Q: What does WC give for Pt3NiCu4 (space group Amm2)?
A: The mean density of states in a window of roughly ±0.4 eV centred on E_F is 0.975 states/eV per atom, the spin polarization near the Fermi level is -13.76 % and the largest local magnetic moment (spin contribution) is 0.295 Bohr magnetons.

Q: What does MACE-MPA-0 (machine-learned potential) give for TaNbMnB4 (space group Imm2)?
A: The K_0 is 268 GPa.

Task: estimate the HSE06 result for YScIrNi (space group F-43m) (remark: doubtful: it includes the strain energy of another functional's geometry).
Answer: enthalpy of formation -0.75 eV atom⁻¹

Task: estimate the r2SCAN result for a (110) slab of Ta3Ru (space group Fm-3m, cubic) (d_slab = 6.8 Å).
Answer: surface energy 2.82 J/m²